Calculated properties

Within r²SCAN, La3AgAl3 [C2/m] is found to have a C_abs/V of a small sphere in water (400–700 nm) of 17 μm²/μm³ and a C_abs/V of a small sphere in water (700–1350 nm) of 4.8 μm²/μm³.

Within r²SCAN+rVV10, In2Sn5Bi2 [C2/m] is found to have a C_abs/V of a small sphere in water (400–700 nm) of 5.7 μm²/μm³ and a C_abs/V of a small sphere in water (700–1350 nm) of 1.7 μm²/μm³.

Within r²SCAN, LaAg2In2 [I4/mmm] is found to have a C_abs/V of a small sphere in water (400–700 nm) of 25 μm²/μm³ and a C_abs/V of a small sphere in water (700–1350 nm) of 6.7 μm²/μm³.

Rh2PdIn3 [P-3m1] was studied in r²SCAN, where its C_abs/V of a small sphere in water (400–700 nm) equals 23 μm²/μm³ and its C_abs/V of a small sphere in water (700–1350 nm) equals 9.1 μm²/μm³.

Within r²SCAN, Pd3Cu2Au7 [Fmmm] is found to have a C_abs/V of a small sphere in water (400–700 nm) of 22 μm²/μm³ and a C_abs/V of a small sphere in water (700–1350 nm) of 5.5 μm²/μm³.

Within r²SCAN, BaPd5Sb2 [Immm] is found to have a C_abs/V of a small sphere in water (400–700 nm) of 24 μm²/μm³ and a C_abs/V of a small sphere in water (700–1350 nm) of 7.8 μm²/μm³.

FeSi3 [P21/m] was studied in r²SCAN, where its C_abs/V of a small sphere in water (400–700 nm) equals 7.3 μm²/μm³ and its C_abs/V of a small sphere in water (700–1350 nm) equals 2.6 μm²/μm³.

Ca3PdIn3Ge2 [P-62m] was studied in r²SCAN, where its C_abs/V of a small sphere in water (400–700 nm) equals 17 μm²/μm³ and its C_abs/V of a small sphere in water (700–1350 nm) equals 4.6 μm²/μm³.